DFT results

With r2SCAN, we obtain for MnPd3Sn4Sr2 (P-4m2, No. 115) a Sr 4d projected DOS at the Fermi level (states/eV per Sr atom) of 0.40, a Mn 3d projected DOS at the Fermi level (states/eV per Mn atom) of 0.50, a Pd 4d projected DOS at the Fermi level (states/eV per Pd atom) of 0.28, a Sn 5s projected DOS at the Fermi level (states/eV per Sn atom) of 0.059 and a Sn 5p projected DOS at the Fermi level (states/eV per Sn atom) of 0.54.